Simulation summary

[r2SCAN] HfZrS2Te2, sheet, +1.5% uniaxial strain in its plane, at right angles to a shortest lattice vector: resulting in-plane strain in the transverse direction = -0.272 %
[optB88-vdW] PdTe (space group Fm-3m, #225): bulk modulus B = 89 GPa
[r2SCAN+rVV10] GeSbScSe4 (space group R3m, #160): heat of formation = -0.82 eV/atom
[HSE06] CoCu2GaSe4 (space group Fmm2, #42), up-up-down spin configuration: net magnetization = 0.01 μ_B/atom
[r2SCAN] Al3Pt2 (space group P-3m1, #164), uniaxially strained by +1.2% along [0001] (remark: without LO-TO splitting): maximum zone-center phonon frequency (no LO-TO splitting) = 348 cm-1
[r2SCAN] Al4NiPt2 (space group C2/m, #12) (remark: doubtful: it includes the strain energy of another functional's geometry): heat of formation = -0.66 eV/atom
[PBEsol] B19 MoRh, under biaxial strain of -1% in the (100) plane: atomic volume = 14.1 Å3/atom
[HSE06+BSE] hexagonal LiO (space group P63/mmc), -0.75% uniaxial strain along [1-100]: binding energy of the lowest Q = 0 exciton = 2.563 eV